Computed values

According to r²SCAN+SOC, Hg3Tl2S2 in Cmmm has a valence spin splitting of 0.00 meV, a valence spin splitting coefficient α of 0.00 eV Å, a conduction spin splitting of 0.00 meV and a conduction spin splitting coefficient α of 0.00 eV Å. According to r²SCAN, ScPtGe in Pnma has a states at the Fermi level per eV per atom of its element (Sc 3d) of 0.53, a states at the Fermi level per eV per atom of its element (Pt 5d) of 0.18, a states at the Fermi level per eV per atom of its element (Ge 4s) of 0.018 and a states at the Fermi level per eV per atom of its element (Ge 4p) of 0.27. At the r²SCAN level, MoMnPt2 in P4/mmm shows an interband ε2 (0.5 eV) of 42, an interband ε2 (0.75 eV) of 49, an interband ε2 (1 eV) of 59, an interband ε2 (1.25 eV) of 56, an interband ε2 (1.5 eV) of 47 and an interband ε2 (2 eV) of 33. According to r²SCAN, CaMgGa4 in P-6m2 has a quadrupole coupling size (Mg) of 0.334 MHz and a highest NQR line (Mg) of 0.100 MHz. According to r²SCAN, MgZrPd2Al2 in P-3m1 has a colour CIELAB (L*) of 74, a colour CIELAB (a*) of 2, a colour CIELAB (b*) of -4 and a colour CIELAB (C*) of 4. At the r²SCAN+rVV10 level, C20H17N3O3 in P1 shows an elastic constant (C24) of 1.4 GPa, an elastic constant (C25) of -1.2 GPa, an elastic constant (C26) of 2.5 GPa, an elastic constant (C34) of 1.5 GPa, an elastic constant (C35) of -0.6 GPa and an elastic constant (C36) of 3.1 GPa. At the r²SCAN level, ZrPt3Si2 in C2/m shows an electrons per atom (filled shells, Zr 4d) of 3.0, a band centre from the Fermi level (filled shells, Zr 4d) of -2.93 eV, an electrons per atom (filled shells, Pt 5d) of 9.0, a band centre from the Fermi level (filled shells, Pt 5d) of -4.54 eV, an electrons per atom (filled shells, Si 3p) of 2.9 and a band centre from the Fermi level (filled shells, Si 3p) of -4.90 eV. At the r²SCAN+U shifted to the HSE06 gap level, SrCoF6 in R-3 shows a refractive index at long wavelengths of 1.64, an electronic permittivity of 2.70, a refractive index at 589 nm of 1.68, a birefringence at long wavelengths of 0.001, a birefringence at 589 nm of 0.001 and a Abbe number of 24. At the r²SCAN level, PaIrS4 in Cccm shows an electrons per atom (filled shells, Pa 6d) of 2.7, an electrons per atom (filled shells, Pa 5f) of 1.7, a band centre from the valence band top (filled shells, Pa 5f) of -1.49 eV, an electrons per atom (filled shells, Ir 5d) of 7.5, a band centre from the valence band top (filled shells, Ir 5d) of -2.93 eV and an electrons per atom (filled shells, S 3p) of 4.3. According to r²SCAN, V2MnIr in F-43m has an absorption of a small sphere in water (400 to 700 nm) of 7.6 μm²/μm³ and an absorption of a small sphere in water (700 to 1350 nm) of 2.6 μm²/μm³. At the r²SCAN level, Ca2ZnAl7 in P4mm shows an interband ε2 (3 eV) of 24 and an interband ε2 (5 eV) of 4.0. According to r²SCAN+rVV10, Rb2K5O2Br3 in I4/mmm has a volume of 30.1 Å³ per atom. According to r²SCAN, Ca3Ag4Al2 in C2/m has a plasma frequency of 3.72 eV, a rms Fermi velocity of 4.86 ×10⁵ m/s, a resistivity times mean free path of 19.6 ×10⁻¹⁶ Ω m², a lowest plasma frequency of 2.97 eV, a highest plasma frequency of 4.43 eV and a resistivity times mean free path along best axis of 13.8 ×10⁻¹⁶ Ω m². At the HSE level, ZnTc2O8 in P-3m1 shows a computed least direct gap of 4.72 eV and a computed band gap with spin-orbit coupling of 4.62 eV. At the r²SCAN+U level, Ca2BiFeO6 in C2/m shows a mean Bader basin volume (Ca) of 12.1 Å³, a mean Bader basin volume (Bi) of 12.2 Å³, a mean Bader basin volume (Fe) of 7.4 Å³ and a mean Bader basin volume (O) of 13.5 Å³. According to r²SCAN+SOC, Cd2PdBr8 in C2/m has a valence spin splitting of 0.00 meV, a valence spin splitting coefficient α of 0.00 eV Å, a conduction spin splitting of 0.00 meV and a conduction spin splitting coefficient α of 0.00 eV Å.